DFT (r2SCAN) gives the 121Sb Mössbauer resonance in Ag2SbAsS4 (space group #74) a Sb isomer shift δ (vs. InSb) of -8.31 mm/s, a signed quadrupole coupling constant (QCC) of Sb of 0.45 mm/s, an electric field gradient Vzz at Sb of -1.02 ×10²¹ V/m² and a (Vxx − Vyy)/Vzz at the Sb site of 0.21.
r2SCAN+rVV10 predicts that the 121Sb Mössbauer resonance in CuSb2Xe2F16 (space group #14) has a Sb isomer shift δ (vs. InSb) of 9.83 mm/s, a signed quadrupole coupling constant (QCC) of Sb of 2.41 mm/s, an electric field gradient Vzz at Sb of -5.50 ×10²¹ V/m² and a (Vxx − Vyy)/Vzz at the Sb site of 0.68.
r2SCAN+rVV10 predicts that the 121Sb Mössbauer resonance in K2CaYbSb2 (space group #115) has a Sb isomer shift δ (vs. InSb) of 1.34 mm/s, a signed quadrupole coupling constant (QCC) of Sb of -1.85 mm/s, an electric field gradient Vzz at Sb of 4.22 ×10²¹ V/m² and a (Vxx − Vyy)/Vzz at the Sb site of 0.09.
DFT (r2SCAN) predicts that the 121Sb Mössbauer resonance in LiMoSb2O8 (space group #65) has a Sb isomer shift δ (vs. InSb) of 7.89 mm/s, a signed quadrupole coupling constant (QCC) of Sb of -3.18 mm/s, an electric field gradient Vzz at Sb of 7.26 ×10²¹ V/m² and a (Vxx − Vyy)/Vzz at the Sb site of 0.03.
r2SCAN+rVV10 gives the 121Sb Mössbauer resonance in Ag4SbSe4 (space group #12) a Sb isomer shift δ (vs. InSb) of -5.51 mm/s, a signed quadrupole coupling constant (QCC) of Sb of -1.61 mm/s, an electric field gradient Vzz at Sb of 3.67 ×10²¹ V/m² and a (Vxx − Vyy)/Vzz at the Sb site of 0.89.
DFT (r2SCAN) predicts that the 121Sb Mössbauer resonance in Au2ZnSb (space group #12) has a Sb isomer shift δ (vs. InSb) of -2.65 mm/s, a signed quadrupole coupling constant (QCC) of Sb of 4.02 mm/s, an electric field gradient Vzz at Sb of -9.18 ×10²¹ V/m² and a (Vxx − Vyy)/Vzz at the Sb site of 0.47.
DFT (r2SCAN) gives the 121Sb Mössbauer resonance in NaCa3SbO6 (space group #167) a Sb isomer shift δ (vs. InSb) of 7.96 mm/s, a signed quadrupole coupling constant (QCC) of Sb of -0.14 mm/s, an electric field gradient Vzz at Sb of 0.32 ×10²¹ V/m² and a (Vxx − Vyy)/Vzz at the Sb site of 0.00.
DFT (r2SCAN) gives the 121Sb Mössbauer spectrum of Ni9Sn2Sb (space group P4/mmm) a Sb isomer shift δ (vs. InSb) of 2.92 mm/s, a signed quadrupole coupling constant (QCC) of Sb of -0.17 mm/s, an electric field gradient Vzz at Sb of 0.40 ×10²¹ V/m² and a (Vxx − Vyy)/Vzz at the Sb site of 0.00.
DFT (r2SCAN) gives the 121Sb Mössbauer resonance in MgSbF6 (space group #148) a Sb isomer shift δ (vs. InSb) of -2.72 mm/s, a signed quadrupole coupling constant (QCC) of Sb of 0.45 mm/s, an electric field gradient Vzz at Sb of -1.03 ×10²¹ V/m² and a (Vxx − Vyy)/Vzz at the Sb site of 0.02.
DFT (r2SCAN) predicts that the 121Sb Mössbauer resonance in YPt5Sb (space group #123) has a Sb isomer shift δ (vs. InSb) of 2.79 mm/s, a signed quadrupole coupling constant (QCC) of Sb of -0.82 mm/s, an electric field gradient Vzz at Sb of 1.87 ×10²¹ V/m² and a (Vxx − Vyy)/Vzz at the Sb site of 0.00.
r2SCAN+rVV10 predicts that the 121Sb Mössbauer resonance in SbTe2Se6 (space group #12) has a Sb isomer shift δ (vs. InSb) of -4.40 mm/s, a signed quadrupole coupling constant (QCC) of Sb of -0.92 mm/s, an electric field gradient Vzz at Sb of 2.10 ×10²¹ V/m² and a (Vxx − Vyy)/Vzz at the Sb site of 0.72.
DFT (r2SCAN) gives the 121Sb Mössbauer resonance in Au3InSb (space group #63) a Sb isomer shift δ (vs. InSb) of -0.84 mm/s, a signed quadrupole coupling constant (QCC) of Sb of -5.24 mm/s, an electric field gradient Vzz at Sb of 12.0 ×10²¹ V/m² and a (Vxx − Vyy)/Vzz at the Sb site of 0.82.
DFT (r2SCAN) gives the 121Sb Mössbauer resonance in Hf2FePdSb2 (space group #122) a Sb isomer shift δ (vs. InSb) of 2.82 mm/s, a signed quadrupole coupling constant (QCC) of Sb of 2.00 mm/s, an electric field gradient Vzz at Sb of -4.55 ×10²¹ V/m² and a (Vxx − Vyy)/Vzz at the Sb site of 0.86.
r2SCAN+rVV10 gives the 121Sb Mössbauer resonance in CaYSb (space group #139) a Sb isomer shift δ (vs. InSb) of 1.87 mm/s, a signed quadrupole coupling constant (QCC) of Sb of 0.63 mm/s, an electric field gradient Vzz at Sb of -1.44 ×10²¹ V/m² and a (Vxx − Vyy)/Vzz at the Sb site of 0.00.
r2SCAN+rVV10 gives the 121Sb Mössbauer resonance in La3SbSe6 (space group #36) a Sb isomer shift δ (vs. InSb) of -6.62 mm/s, a signed quadrupole coupling constant (QCC) of Sb of 2.73 mm/s, an electric field gradient Vzz at Sb of -6.23 ×10²¹ V/m² and a (Vxx − Vyy)/Vzz at the Sb site of 0.46.
DFT (r2SCAN) gives the 121Sb Mössbauer spectrum of Pt4Sb (space group Imma) a Sb isomer shift δ (vs. InSb) of 0.46 mm/s, a signed quadrupole coupling constant (QCC) of Sb of -4.17 mm/s, an electric field gradient Vzz at Sb of 9.51 ×10²¹ V/m² and a (Vxx − Vyy)/Vzz at the Sb site of 0.02.